Q: What does ωB97M-V//ωB97X-D3(BJ) give for the gas-phase dissociative ionization e⁻ + Hthd → (CH3)3CC(O)CHC(OH)C(CH2)(CH3)2 + H⁺ + 2 e⁻ (parent molecule: 2,2,6,6-tetramethyl-3,5-heptanedione (enol))?
A: The thermochemical threshold energy at 0 K is 17.80 eV.

Task: estimate the r2SCAN+rVV10 result for Hf₀.₅Zr₀.₅O₂ in the polar orthorhombic Pca2_1 structure with Y replacing 6.25% and Ge replacing 3.12% of the cations, charge-balanced by vacancies on 1.56% of the O sites (σ = 0, Zr₁₅Hf₁₄Y₂GeO₆₃ SQS (one configuration), homogeneous P reversal through Pbcm, O anions traversing the metal planes) (remark: this method missed its lab check; real films switch at far lower fields).
Answer: intrinsic coercive field from the path's steepest slope (forward) 17.3 MV/cm and intrinsic coercive field from the path's steepest slope (backward) 17.7 MV/cm

Task: estimate the r²SCAN result for an In atom (bonded to 5 O at 2.03 to 2.19 Å) in amorphous oxide with a metal composition of In:Ga:Zn = 10:1:1 (melt-quench model no. 2, without defects) (remark: such values missed their lab check, which had only other elements; a learned potential made the glass).
Answer: quadrupole coupling C_Q of ¹¹⁵In 371 MHz and field-gradient asymmetry η 0.69

Q: What does GGA-PBEsol give for tetragonal (P42/nmc) Hf0.5Zr0.5O2 with Sr on 3.12% of the cation sites and compensating vacancies on 1.56% of the O sites (clamped to the polar phase's (001) plane at 0% biaxial strain, in its own lowest orientation, one quasi-random Zr16Hf15SrO63 cell) (remark: not checked against measurements; the tetragonal cell is distorted, and is tetragonal only on average)?
A: The mean optical permittivity is 5.26.

Task: estimate the r2SCAN on r2SCAN+rVV10 geometries result for an N atom (bonded to 2 C, and to Cu of the surface) of intact adsorbed imidazole on pristine copper (111) substrate (coverage = 1.14/nm2).
Answer: Bader charge of N (ground state) -1.30 e

Task: estimate the r2SCAN+rVV10 result for a free-standing (100) film of 4 cation layers cut from polar orthorhombic (Pca21) HfO2 (polar axis c, bare) (remark: not checked against measurements).
Answer: surface stress along the cell's 5.01 Å edge (positive if tensile) 1.24 N/m, surface stress perpendicular to the cell's 5.01 Å edge (positive if tensile) 1.05 N/m and magnitude of the shear surface stress along the cell's 5.01 Å edge 5.92 N/m

Q: What does PBE0-D3(BJ)/SMD//B3LYP-D4 give for the aqueous-phase reaction of OH⁻ with Si(SiH₃)(OH)₂-SiH₃ (Si cluster model) that breaks the Si-Si bond (1 M etchant, 3 more waters treated explicitly, associative channel) (remark: this method missed its lab check)?
A: The Gibbs energy of the product complex relative to the separated reactants (25 °C) is -104.3 kJ/mol.

Q: What does rev-vdW-DF2 give for SiH2 adsorbed on Ir(211) (remark: some starts fell apart, so it may be short-lived)?
A: The net Bader charge on the adsorbate is 0.70 e, the work function change on adsorption (one adsorbate per 1.09 nm²) is -0.05 eV and the highest harmonic wavenumber of the adsorbate is 2107 cm-1.

Task: estimate the r2SCAN+rVV10//rev-vdW-DF2 result for the reaction CH₂* + O* → CH* + OH* on the Mo(111) surface (remark: not checked against measurements).
Answer: reaction energy (each species adsorbed separately) 0.08 eV

Q: What does optB88-vdW//rev-vdW-DF2 give for the loss of one H atom from adsorbed CH₃CHC to the Ru(0001) surface, leaving CH₂CHC* and H* (remark: the same calculation in rev-vdW-DF2 missed its lab check)?
A: The activation barrier from the adsorbed reactant is 0.78 eV.

Q: What does r2SCAN + Landauer transport give for Cl substituting for Ni at the Σ3 (111)[11̄0] symmetric tilt grain boundary in CsCl-type NiAl (segregant areal density 3.52 nm^-2) (remark: this method missed its lab check on pure metals' clean boundaries; the solute changed the boundary's structure; may not be converged)?
A: The specific resistance added to the clean boundary's is 1.3 fΩ m², the specific resistance is 2.00 fΩ m², the mean electron reflection probability is 68.4 % and the Landauer conductance per area is 0.3418 ×10¹⁵ S/m².

Task: estimate the HSE06 result for the Hᵢ–Hᵢ complex in rutile TiO₂ (charge 0, spin 1, about C1 symmetry, nucleus: Ti with 6 O at 1.98 to 2.04 Å, with the most spin).
Answer: net spin on the atom (in its Voronoi cell) 0.732 electrons, net s spin on the atom (in its PAW sphere) 0.007 electrons, net p spin on the atom (in its PAW sphere) 0.006 electrons and net d spin on the atom (in its PAW sphere) 0.713 electrons